Calculated properties

crystal  space group  system  method  remark  result
borophosphosilicate glass (BPSG) with 3 B and 2 P atoms per 14 Si atoms (Si28B6P4O75 cell)  -  reaction B-O + H2S → B-SH + H-O of one molecule with one B-O bond, at one 1.38 Å bond picked as typical, with the attacked B bonded to 3 O, and the leaving O to 1 B and 1 P at an angle of 142° to the bond  r2SCAN on r2SCAN+rVV10 geometries  not checked against measurements; the glass is a bond-switching model  energy of the molecule beside the bond before it reacts (relative to the free gas and the empty glass) 0.19 eV
wurtzite GaN  P63mc  Al on Ga's site next to interstitial H, net spin 1 μB at charge 0 and 0 μB at charge -1  HISS + one-dimensional multiphonon theory with HSE06 coupling  one charge is never the lowest (negative U); the pair isn't bound at some charges; such values missed their lab check badly, and real capture can be far faster  direct multiphonon capture cross-section at 300 K (electron capture at charge 0) 1.8e-14 cm²
clean TiN(100) surface  -  one impact of a neutral 25 eV H atom, incident along the normal, aimed at a point 0.1 Å from the highest Ti atom, on a line that passes 0.10 Å from Ti 0.2 Å below the top and 0.10 Å from N 2.2 Å below the top, slab at 0 K, depths below the host's highest atom, negative above it  r2SCAN molecular dynamics  the pseudopotentials make the closest collision's repulsion too high; one trajectory, not a mean; leaves out the loss to the electrons, which may be larger  kinetic energy of the slab (at 5.5 fs) 1.63 eV; kinetic energy of the slab (at 6.4 fs) 1.54 eV; kinetic energy of the slab (at 48.1 fs) 0.97 eV
decomposition of surface-bound HCHO to surface-bound CH2 and O on Mo(110) with 2.9 coadsorbed (CH3)3CN per nm²  -  1.75 nm² cell  RPBE//rev-vdW-DF2  any barrier to entering the layer is left out  energy of the transition state relative to the gas-phase reactant -0.59 eV
oxygen-vacancy–fluorine complex near the interface of an amorphous Al2O3 film on amorphous SiO2  -  1.2 Å into the amorphous Al2O3 from interface 2  r2SCAN meta-GGA  one site in one model; not checked against measurements  binding energy (positive if bound) relative to interstitial F 4.7 Å into the amorphous SiO2 (Fermi level at the CBM of amorphous Al2O3) -1.00 eV
hexagonal Ti5Si3 (pentatitanium trisilicide)  P6_3/mcm  Mn5Si3-type structure, in tension along [2-1-10], other stresses relaxed  r2SCAN meta-GGA  not checked against measurements; run without spin, though a magnetic state lies lower at the highest stress  engineering tensile strain at the peak stress 20 %
the gas-phase ligand exchange Ni(dmap)2 + Si2H6 → NiH(dmap) + CH3N(CH3)CH2CH(CH3)OSiH2SiH3  -  dmap: 1-dimethylamino-2-propoxide  ωB97X-D3(BJ)  -  Ni-O distance (reacting bond in the first reactant) 1.84 Å; Ni-O Mayer bond order (reacting bond in the first reactant) 1.19; Hirshfeld charge on the Ni in the first reactant 0.17 e; Si-H distance (reacting bond in the second reactant) 1.49 Å; Si-H Mayer bond order (reacting bond in the second reactant) 0.95; Hirshfeld charge on the Si at the reaction site in the second reactant 0.2 e
the reaction Ir(acac)* + O* → Ir(CH3C(O)CHC(CH2)O)* + OH* on Ir(100)  -  acac: acetylacetonate  RPBE//rev-vdW-DF2  -  activation barrier from the separately adsorbed reactants 0.93 eV
Ge(100)-(2×1), with one H on each dimer atom  -  etch step (*Ge)2(*GeH)Ge• + CH2F2(g) → (*Ge)2(*GeH)GeF + CH2F(g) (the dangling bond taking F from CH2F2), 1.28 nm² cell  transition-state theory on rev-vdW-DF2//r2SCAN+rVV10  r2SCAN+rVV10 missed its lab check on barriers; semilocal DFT tends to lower or remove radicals' barriers  log10 of the rate of crossing the barrier in s⁻¹ (from the gas at 1 Torr, per free site, 25 °C) -11.4; log10 of the rate of crossing the barrier in s⁻¹ (from the gas at 1 Torr, per free site, 250 °C) -5.1; log10 of the rate of crossing the barrier in s⁻¹ (from the gas at 1 Torr, per free site, 600 °C) -1.5; log10 of the rate constant of crossing the barrier in s⁻¹ (from the adsorbed state, 25 °C) -3.9; log10 of the rate constant of crossing the barrier in s⁻¹ (from the adsorbed state, 250 °C) 3.3
monoclinic hafnium dioxide  P2_1/c  V_Hf–W_Hf complex, net spin 1 μB at charge +1 and 0 μB at charge 0, in a metastable form at charge 0  HISS  one charge is never the lowest (negative U); such values missed their lab check  relaxation energy (charge +1, from the geometry of charge 0) 1.69 eV; Huang Rhys factor (charge +1, from the geometry of charge 0) 49; effective phonon energy (charge +1, along the +1/0 configuration coordinate) 31 meV; relaxation energy (charge 0, from the geometry of charge +1) 1.73 eV; Huang Rhys factor (charge 0, from the geometry of charge +1) 49; effective phonon energy (charge 0, along the +1/0 configuration coordinate) 31 meV
baddeleyite (zirconium oxide)  -  N_O–La_Zr complex, in its lowest form at each charge  DD-r2SCAN  the supercell may bias an open shell's anisotropy; not checked against measurements  lowest principal value of the elastic dipole (positive if it expands the crystal) (charge +3, Fermi level at the valence band top) 17.7 eV; middle principal value of the elastic dipole (positive if it expands the crystal) (charge +3, Fermi level at the valence band top) 25.0 eV; highest principal value of the elastic dipole (positive if it expands the crystal) (charge +3, Fermi level at the valence band top) 32.3 eV
C on Si's site with added H near the interface of SiO2 on the polar faces of 4H-SiC  -  1.4 Å into the 4H-SiC from interface 2, the C face, (000-1), of 4H-SiC against SiO2  TASK  one site in one model; the same calculation in HSE06 missed its lab check  transition level above valence band of 4H-SiC (+1/0) 1.39 eV; transition level above valence band of 4H-SiC (0/-1) 2.41 eV
gaseous VCl3(SMe)  -  name: trichloro(methanethiolato)vanadium  binary-encounter-Bethe (BEB) theory on G0W0 levels//ωB97X-D3(BJ)  not checked against measurements  total electron-impact ionization cross section at 70 eV 20.5 Å²; total electron-impact ionization cross section at 100 eV 19.7 Å²; total electron-impact ionization cross section at 200 eV 15.4 Å²; total electron-impact ionization cross section at 500 eV 8.96 Å²; total electron-impact ionization cross section at 1000 eV 5.40 Å²
Nb4N3  I4/mmm  interstitial Zn  r2SCAN meta-GGA  not checked against measurements  solution energy (against bulk Zn) 3.75 eV
one S atom on unsupported pristine monolayer MoS2 in the 1H phase  -  -  HSE06-D3(BJ) on r2SCAN+rVV10 geometries  r2SCAN+rVV10 missed the one such barrier measured; bonds of the sheet break open; the guest pulls one of the sheet's atoms from its place; the atom probably desorbs more easily than it passes; changing places with one of the sheet's atoms may be far easier; partly strain, at r2SCAN+rVV10's lattice constant  barrier to pass through the sheet from where it lands 5.62 eV
SiO2(101) (α-cristobalite, 4.9 single silanols/nm²)  -  band of the Si-O stretch of OH bonded to Si (mixed with the bend of OH bonded to Si; motion of the slab's own bonds; 8 modes per cell) at the reacting site before the step O-H* + HfCl4 → O-HfCl3* + HCl, 1.6 nm² cell  r2SCAN+rVV10  such values missed their lab check in r2SCAN+rVV10  harmonic wavenumber (intensity-weighted mean) 919 cm-1; harmonic wavenumber with D in place of H 872 cm-1
gas-phase formation of SiBr3Cl and TiBrCl3 from SiBr4 and TiCl4 via ligand exchange  -  -  PW6B95-D3(BJ)//ωB97X-D3(BJ)  not checked against measurements  activation enthalpy at 298 K (from separated reactants, singlet path) 106.7 kJ/mol
Si(111) fully capped with H on top Si sites, 5.2 nm⁻² of which have been exchanged for Cl  -  one impact of a neutral 25 eV Ar atom, incident along the normal, on a line that passes 1.16 Å from Cl 2.0 Å above the top and 1.16 Å from Si 0.1 Å below the top, slab at 0 K, depths below the host's highest atom, negative above it  r2SCAN molecular dynamics  one trajectory, not a mean  kinetic energy of the slab (at 335.7 fs) 6.68 eV; kinetic energy of the slab (at 376 fs) 5.93 eV
bare θ-TaN(0001), ending in Ta  -  reacted MoO2Cl2 (split into ClMo (on Ta), 2 × O (on Ta) and Cl (on Ta)), coverage 1.12 per nm²  r2SCAN on r2SCAN+rVV10 geometries  the surface is metastable, as it has a lower form; other products may be lower  work function with the adsorbate 4.12 eV
amorphous In-Ga oxide (In:Ga = 1:1)  -  In atom (with a share of the trapped electrons; neighbours O at 2.07, 2.25, 2.27 and 2.30 Å; nearest metal In at 2.75 Å; 1.87 Å from the defect) at an O vacancy with one H 2.5 Å away (charge -1; as H on metal; the missing O was bonded to 3 In; the metals nearest to the vacant site are In at 1.6 Å, In at 1.9 Å, In at 2.2 Å, Ga at 3.2 Å and In at 3.5 Å)  r2SCAN meta-GGA  not checked against measurements; a learned potential made the glass; metals trap two of the electrons, and in HSE06 such forms are almost never as stable as charge +1; without the cell's charged background, about 0.2 eV higher per unit of positive charge; with the core hole its sign may differ  initial-state In 1s binding-energy shift (relative to its element's mean in the defect-free film) 0.46 eV; initial-state In 1s binding-energy shift (relative to the same atom without the defect) 0.20 eV
pristine tungsten (110) substrate  -  surface W atom (bonded to 10 W, and to S of the adsorbate; level with the adsorbate-free surface's top heavy atom; one of 4 alike) beside reacted COS (split into CO (on W) and S (on W)), coverage 0.88 per nm²  r2SCAN on r2SCAN+rVV10 geometries  other products may be lower  Bader charge of W (ground state) 0.17 e; Bader charge of W (with the core hole, counting its charge) -0.42 e; range of the initial-state W 4f7/2 shifts over the like atoms (highest less lowest) 0.23 eV
gaseous Cu(OH)  -  name: hydroxocopper  binary-encounter-Bethe (BEB) theory on G0W0 levels//ωB97X-D3(BJ)  not checked against measurements  total electron-impact ionization cross section at 70 eV 6.03 Å²; total electron-impact ionization cross section at 100 eV 6.35 Å²; total electron-impact ionization cross section at 200 eV 5.98 Å²; total electron-impact ionization cross section at 500 eV 4.22 Å²; total electron-impact ionization cross section at 1000 eV 2.79 Å²
insertion reaction Ta(CH3)3Cl2 + SiF2 → Ta(SiF2CH3)(CH3)2Cl2 in the gas phase  -  -  PW6B95-D3(BJ)//ωB97X-D3(BJ)  the same calculation in ωB97M-V missed its lab check on transition metals' reaction enthalpies  reaction enthalpy at 298 K -146.1 kJ/mol
dissociation of adsorbed MoBr2 into adsorbed MoBr and Br on Mo/Si-terminated tetragonal MoSi2(110)  -  -  r2SCAN+rVV10//rev-vdW-DF2  the same calculation in rev-vdW-DF2 missed its lab check  activation barrier from the adsorbed reactant 1.15 eV